Calculated properties

Crystal  Space group  Case  Theory  Strain normal to the (0001) plane [%]
rhombohedral PZT 50/50 (Pb2ZrTiO6)  No. 160  biaxially strained by +1% in the (0001) plane  r2SCAN  -0.674
Ge2SbGaTe5  P3m1  -1.5% biaxial strain in the (0001) plane  rev-vdW-DF2  1.674
trigonal Bi2LaLi3  No. 164  biaxially strained by +2% in the (0001) plane  PBEsol  -1.072
rhombohedral Zn3Be2S3Se2  No. 160  biaxially strained by -1.5% in the (0001) plane  PBEsol  0.810
Ru3PtNi3Ge4  P3m1  -1.5% biaxial strain in the (0001) plane  PBEsol  1.813
Ga2TeSe  P63mc  -1.5% biaxial strain in the (0001) plane  PBE+D3(BJ)  0.798
TiCrAlC  P-3m1  +2% biaxial strain in the (0001) plane  PBE  -1.132
rhombohedral Ti4HfN5  No. 166  biaxially strained by +1% in the (0001) plane  PBEsol  -0.750
rhombohedral ZnCuSe2  No. 160  biaxially strained by +2% in the (0001) plane  r2SCAN  -1.673
NaBiS2  R-3m  -1.5% biaxial strain in the (0001) plane  PBE  1.207
trigonal Si2GeSn  No. 156  biaxially strained by -4.5% in the (0001) plane  r2SCAN  3.090
rhombohedral Al2GaScO6  No. 146  biaxially strained by +3% in the (0001) plane  PBE  -1.893
trigonal Mg3SeTe2  No. 156  biaxially strained by +0.5% in the (0001) plane  PBEsol  -0.421
trigonal MoTaS2Se2  No. 156  biaxially strained by +1.5% in the (0001) plane  PBE+D3(BJ)  -0.424
trigonal Hf2ZrC2Si  No. 156  biaxially strained by -2.4% in the (0001) plane  PBEsol  1.803
hexagonal manganese diboride (MnB2)  No. 191  biaxially strained by +1.5% in the (0001) plane  PBEsol  -1.067
WC-type chromium monocarbide  No. 187  biaxially strained by -3% in the (0001) plane  PBEsol  1.603
CdZn3O4  P3m1  +1.5% biaxial strain in the (0001) plane  PBEsol  -1.508
rhombohedral Pd4Se3S5  No. 146  biaxially strained by -1.6% in the (0001) plane  r2SCAN  1.699
rhombohedral InScO3  No. 161  biaxially strained by -1.2% in the (0001) plane  PBEsol  1.269
rhombohedral AlGaO3  No. 161  biaxially strained by +1% in the (0001) plane  LDA  -0.646
trigonal Cd4Se3Te  No. 156  biaxially strained by +1.2% in the (0001) plane  PBE  -0.979
trigonal Ta2LiNaO4  No. 164  biaxially strained by +0.8% in the (0001) plane  PBE  -0.299
hexagonal BeNaSb  No. 194  biaxially strained by -0.8% in the (0001) plane  PBEsol  0.402
trigonal Zn2MgS2Se  No. 156  biaxially strained by -1.5% in the (0001) plane  PBE  1.012
Cd2PCl  R3m  +2.4% biaxial strain in the (0001) plane  PBEsol  -1.985
In2Ga2SSe3  P3m1  -2% biaxial strain in the (0001) plane  PBE+D3(BJ)  1.145
rhombohedral SnGeSi8  No. 160  biaxially strained by -0.75% in the (0001) plane  PBE  0.342
trigonal MoHf2CN2  No. 156  biaxially strained by -1.5% in the (0001) plane  PBEsol  1.372
trigonal lithium aluminum disulfide (LiAlS2)  No. 156  biaxially strained by -3% in the (0001) plane  PBEsol  2.315
ScCu2GaO4  P312  +1.5% biaxial strain in the (0001) plane  PBEsol  -0.781
rhombohedral GaFe3O6  No. 146  biaxially strained by -1% in the (0001) plane  PBE  0.857